DFT results

OFR2 gives Co3RhRu2Ta2 (C2/m, monoclinic) a formation energy of -0.22 eV/atom.
optB88-vdW gives V5MoN6 (P-62m) (remark: doubtful: it includes the strain energy of another functional's geometry) a formation energy of -1.26 eV/atom.
PET-OMat-S (machine-learned potential) predicts that Ir2HfSc (I4/mmm, tetragonal) has a formation energy of -0.99 eV/atom.
PET-MAD-S 1.6 (machine-learned potential) gives ordered Lu2Te2.5S0.5 (Pm, monoclinic) a formation energy of -1.67 eV/atom.
r2SCAN+D3(BJ) predicts that ordered ZrS1.5Se0.5 (C2/m, monoclinic) has a formation energy of -1.80 eV/atom.
DFT-LDA predicts that BiAl2SbO8 (Immm, orthorhombic) has a formation energy of -2.30 eV/atom.
HSE gives ordered Mg0.25Zn0.75S (Pm, monoclinic) a formation energy of -1.12 eV/atom.
optB86b-vdW gives InCuPt2 (I4/mmm, tetragonal) (remark: doubtful: it includes the strain energy of another functional's geometry) a formation energy of -0.37 eV/atom.
optB88-vdW gives LaNaTe2 (R-3m, rhombohedral) a formation energy of -1.49 eV/atom.
DFT-LDA gives MoVN2 (Amm2, orthorhombic) (remark: doubtful: it includes the strain energy of another functional's geometry) a formation energy of -1.43 eV/atom.
GGA-PBEsol gives YSc2In2N5 (I4/mmm) a formation energy of -1.07 eV/atom.
r²SCAN predicts that BeHg4SeTe4 (R3m, rhombohedral) has a formation energy of -0.20 eV/atom.